DFT results

amorphous HfO2 with 6.7 OH per nm², F atom (bonded to Cl, and to Hf of the surface) of intact adsorbed ClF3, coverage 0.84 per nm² | r2SCAN on r2SCAN+rVV10 geometries (remark: one small patch, and a learned potential made the glass; at best metastable, as a reacted form is lower; less sure, as electrons probably drifted into a level that the hole pulls down) | Bader charge on core-ionised F, counting the hole's positive charge: 0.02 e | core-hole-induced increase in the adsorbate's Bader electron count (overestimates CT): 0.26
Ir(111) surface, no adsorbates or surface termination groups, reaction WF5* → WF4* + F* (further dissociation; following WF6 → WF5* + F*; the grafted W is bonded to three Ir of the surface), surface cell area 1.02 nm² | RPBE//r2SCAN+rVV10 (remark: not checked against measurements) | reaction energy: -0.06 eV
diamond-cubic Ge in Fd-3m, Ba on Ge's site, with the pure elements as reservoirs | r2SCAN with HSE06 band edges (remark: an unsure finite-size correction; not converged with the cell's size; not checked against measurements) | E_form (E_F at midgap): 2.27 eV | q minimizing the formation energy E_f(q) at E_F = E_g/2 above the VBM: -1 e
Si at the coincidence-site-lattice interface Ru(0001)/β-Si3N4(0001), 1.58 nm² of interface per solute atom, surface cell ratio 25:3, relative rotation 30°, residual Si3N4 strain 2.6% / 2.6% | r²SCAN (remark: not checked against measurements; an idealized interface, with no sites tried inside the Si3N4) | ΔE_seg (free surface) for a solute moving from a bulk Ru substitutional site onto the Ru fracture surface, negative if bound: -1.18 eV
splitting of surface-bound Ta(NH3)Br into surface-bound TaBr and NH3 on the nitrogen-terminated (10-11) face of the epsilon phase of TaN | harmonic transition-state theory on rev-vdW-DF2 (remark: this method missed its lab check on barriers; the barrier may be too low, as DFT didn't follow the whole path; the saddle is mainly another motion than the bond's breaking) | base-10 logarithm of the forward reaction rate constant in s⁻¹ at 200 °C: 9.1 | base-10 logarithm of the forward reaction rate constant in s⁻¹ at 300 °C: 9.7 | base-10 logarithm of the forward reaction rate constant in s⁻¹ at 400 °C: 10.1 | log10 of the site-normalized backward rate constant in s⁻¹ at unit coverages, 300 °C: 6.5
CoCl2(10-14) surface with one added formula unit of CoCl2, reaction Co(CO)* + 2 Cl* → CoCl2(CO)(g) at the added Co atom (originally bonded to 4 Cl), surface unit cell of 1.49 nm² | RPBE//r2SCAN+rVV10 (remark: not checked against measurements; another spin state is close in energy; its electronic state is in doubt) | ΔE_des of the etch product: 0.50 eV
a-InGaZnO4 (low density, 5.24 g/cc), Zn atom (neighbours O at 1.85, 1.90, 2.06 and 2.10 Å; nearest metal Zn at 2.93 Å), pristine structure from quench run 4 | r2SCAN ΔSCF (remark: not checked against measurements; a learned potential made the glass) | Zn 2p binding energy relative to the average for zinc in the defect-free film: -0.03 eV
W (110), bare, inhibitor layer of trichloro(propyl)silane (bound by Si(nPr)Cl3 → SiC3H7* + 3 Cl*), 1.48 nm² surface unit cell | r2SCAN+rVV10 (remark: this method missed its lab check on layers' densities and losses) | maximum coverage before sites run out or added molecules gain over 0.9 eV less than the first: 1.3 molecules per nm²
(001)-oriented polar orthorhombic Hf0.5Zr0.5O2 (space group Pca2_1) between short-circuited titanium-terminated TiN(111) electrodes, 8 cation planes thick, ordered alloy, rock-salt TiN strained to fit the film, abrupt single-domain model, polarization counted from cubic fluorite, with Ti in place of all the outermost cations at its top interface, polarized away from the top interface, planes counted from the interface that the polarization points away from | r2SCAN+rVV10 (remark: not checked against measurements; the film became distorted at an interface) | electronic density of states D(E_F) in cation layer 1: 0.67 per eV per cation | electronic density of states D(E_F) in cation layer 2: 0.024 per eV per cation | electronic density of states D(E_F) in cation layer 3: 0.0030 per eV per cation | electronic density of states D(E_F) in cation layer 4: 0.00039 per eV per cation | electronic density of states D(E_F) in cation layer 5: 0.00071 per eV per cation | electronic density of states D(E_F) in cation layer 6: 0.010 per eV per cation
non-crystalline In–Ga–Zn oxide with [In]:[Ga]:[Zn] = 2:1:2, O vacancy holding one H (charge 0; as H on metal; the missing O was bonded to 3 In and 1 Ga; nearest metals Ga at 1.8 Å, In at 2.4 Å, In at 2.5 Å, In at 2.6 Å and Ga at 3.4 Å) | HSE (remark: not checked against measurements; a learned potential made the glass; it may ionize in a larger cell) | relative energy referenced to the average of the two adjacent charge states (if positive, not stable at any Fermi level): 0.71 eV
interstitial O2 molecule in 1:1:2 amorphous In-Ga-Zn oxide (ratio In:Ga:Zn), at a site beside a void where it rests at charge 0 as a triplet O2 molecule, with O bonded to no metal, and O bonded to Zn at 2.36 Å, Zn at 2.44 Å | DD-PBE0 (remark: a learned potential made the glass; not checked against measurements, and a related check on crystals missed; one site in one model) | effective Hubbard correlation energy U of the defect: -0.09 eV
4-atom Cu cluster on bare hexagonal La2O3(0001), unreacted with the surface | GGA-PBEsol (remark: the same calculation in r2SCAN+rVV10 missed its lab check) | energy of the heaped or upright form less the flat-lying form: 0.32 eV